Calculated properties

According to LAK on r²SCAN geometries, a Zn atom (bonded to 3 O and 1 H; to 3 O without the defect; 2.08 Å from the defect) at an O vacancy holding two H (charge 0; as two H on metals; the missing O was bonded to 4 Zn; nearest metals Zn at 1.9 Å, Zn at 1.9 Å, Zn at 1.9 Å, Zn at 2.2 Å and Ga at 3.5 Å) in amorphous oxide with a metal composition of In:Ga:Zn = 5:1:6 (remark: such values missed their lab check; a learned potential made the glass) has a C_Q(⁶⁷Zn) of 47.4 MHz.
According to DFT-r2SCAN, Pd substitutional for Al at the θ-CuAl2 (211) twin boundary (areal solute density 1/0.74 nm⁻²) (remark: not checked against measurements) has a Δ(2γ_int) per solute atom in the Rice-Wang model, solute in the as-cleaved position (negative = embrittling) of 0.66 eV, a change in work of separation per unit area (solute left in its as-cleaved position) of 0.14 J/m2 and an E_seg^FS (substitutional in bulk CuAl2 → as-cleaved surface site, negative = bound) of -0.04 eV.
According to HSE06-D3(BJ) on r²SCAN+rVV10 geometries, a single Ar atom on free-standing monolayer 1H-MoSe2 with O substituting one Se in the top layer (physisorbed at its equilibrium site on the upper side) has a computed Eg at Γ (81-atom periodic sheet) of 1.89 eV.
At the rev-vdW-DF2 level, H2* on Si-terminated tetragonal WSi2(112) with Cl* preadsorbed at 9.6 nm⁻² (1.24 nm² of surface per periodic cell) (remark: a stray imaginary mode, so a lower structure may lie near; the surface itself rearranges; the layer rearranges into a lower form than its reference; the search may have missed a lower arrangement of the layer; may include a further rebuilding of the surface) shows a q_Bader(ads) of 0.00 e, a work function change upon adsorption, ΔΦ of 0.00 eV and a top harmonic vibrational frequency of the adsorbed species of 4297 cm⁻¹.
According to G0W0@ωB97X-D3(BJ)//ωB97X-D3(BJ), gaseous InCl2(NMe3) (name: dichloro(trimethylamine)indium) (remark: not checked against measurements) has an EB of occupied level 7 (numbered from the HOMO, degenerate levels grouped) of 11.3 eV, an EB of occupied level 8 (numbered from the HOMO, degenerate levels grouped) of 11.8 eV, an EB of occupied level 9 (numbered from the HOMO, degenerate levels grouped) of 13.3 eV, an EB of occupied level 10 (numbered from the HOMO, degenerate levels grouped) of 13.8 eV, an EB of occupied level 11 (numbered from the HOMO, degenerate levels grouped) of 14.1 eV and an EB of occupied level 12 (numbered from the HOMO, degenerate levels grouped) of 14.4 eV.
At the DFT-r2SCAN level, a pair made of Al at a substitutional site and S at a substitutional site in α-Ge (global-minimum configuration found for each charge state) shows an Ω_rel at q = 0 of 5.4 Å³, a dE_f/dε for biaxial strain in the (001) plane, tension positive, q = 0 of -32 meV/%, a minimum ∂E_form/∂ε over orientations, uniaxial tension along [110] with lateral relaxation, charge state 0 of -37 meV/% and a maximum ∂E_form/∂ε over orientations, uniaxial tension along [110] with lateral relaxation, charge state 0 of 6 meV/%.
According to LAK on r²SCAN geometries, GaAs (F-43m) with Tl on 3.12% of the Ga sites (6.9×10²⁰ cm⁻³) (periodic array of neutral dopants, at the undoped r2SCAN lattice, no spin-orbit coupling) (remark: not checked against measurements) has a no. of free carriers per dopant (host conduction or valence band) of 0.00.
At the r²SCAN+rVV10 level, a shorted capacitor of tetragonal (P4mm) PbTiO3 (001) between Ru-ended RuAl(001) electrodes (16 cation planes thick, ending in TiO2 below and PbO above, CsCl-type RuAl strained to fit the film, abrupt single-domain model, at the top electrode) (remark: this method missed its lab check; the electrode is strained by up to 8.0%; carriers spilled into the film in r2SCAN+rVV10, so barriers and fields reflect a pinned band edge, not the interface; includes any change in the interface's bonding) shows a ΔΦB for electrons (P away from electrode − P toward electrode) of -0.18 eV and an effective screening length of the electrodes of -0.009 Å.
At the DFT (LDA) level, 1L-Al2Te3 (α-In2Se3 type) (polar starting point (bottom metal in tetrahedra, top metal in octahedra), relaxed) (remark: not checked against measurements) shows a lattice parameter of 4.036 Å, a thickness measured from the bottom atomic plane to the top atomic plane of 6.83 Å, a central-anion displacement above the metal mid-height of 0.437 Å, an out-of-plane polarization P_2D (positive upward) of -11.66 pC/m and a voltage of the top-side vacuum with respect to the bottom-side vacuum of -1.317 V.
According to PBE0-D3(BJ) on r²SCAN+rVV10 geometries, the reaction Si-O + HBr → Si-Br + H-O of one molecule with one Si-O bond in organosilicate glass (SiCOH) with one methyl group to three Si (modelled as Si30C10O55H30) (at one 1.63 Å bond picked for a low product, with the attacked Si bonded to 3 O and 1 C, and the leaving O to 2 Si at an angle of 151° to the bond) (remark: the same calculation in r2SCAN+rVV10 missed its lab check on reaction energies; the glass is a bond-switching model) has an energy of the product minus that of the free molecule plus the empty glass of -0.44 eV.
At the DD-PBE0 level, interstitial F in amorphous Ga-Zn-O with an Ga/Zn atomic ratio of 5/1 (site where it relaxes to a fluoride ion in charge state -1, F coordinated to two Ga atoms at 1.94 and 1.95 Å, EF at the CBM, relative to ½F2) (remark: a learned potential made the glass; not checked against measurements; one site in one model) shows an E_f (q = -1) of -4.10 eV.
According to DFT-HSE06, a pair made of substitutional Ga on the Al site and an Al monovacancy in w-AlN (charge -1, spin 1, about C1 symmetry, nucleus: N with 3 Al at 1.80 to 1.82 Å, 3.45 Å from the atom with the most spin) has an integrated p spin density inside the atomic PAW sphere of 0.065 electrons.
According to PBEsol on HSE06 geometries, substitutional Bi on the Y site in cubic Y2O3 [Ia-3, No. 206] (charge +1, spin 1/2, on the Y site with 6 O at a mean 2.28 Å, about S6 symmetry, nucleus: Bi with 6 O at 2.25 to 2.26 Å, part of the defect and with the most spin) (remark: this charge is never the stable one) has a Voronoi atomic spin population ρ of 0.169 electrons.
According to r²SCAN with HSE06 band edges, substitutional Sn on the Ba site in rhombohedral BaTiO3 [R3m, No. 160] (Δμi = 0 for all elements, relative to the elemental phases) (remark: not checked against measurements) has a defect formation energy E^f for a mid-gap Fermi level of 4.96 eV and a most stable charge state with the Fermi level at midgap of 0.00 e.
At the HISS level, an O-vacancy defect with NH added, near the a-SiO2/a-InGaZnO4 heterointerface (within non-crystalline InGaZnO4, 0.7 Å from interface no. 2) (remark: one site in one model; the same calculation in HSE06 missed its lab check) shows a +2/0 trap level above the valence band edge of amorphous InGaZnO4 of 2.04 eV.
At the r²SCAN+rVV10 with HSE06 band edges level, substitutional Cr on the Mg site in MgZnSe2 [P-4m2, No. 115] (atomically ordered alloy) (remark: less sure for a partly filled d or f shell; the host's gap may be too narrow; this method missed its lab check) shows an E(+1/0) - E_VBM of 1.08 eV, an E_CBM - E(+1/0) of 1.86 eV, an E(0/−1) - E_VBM of 2.42 eV and an E_CBM - E(0/−1) of 0.52 eV.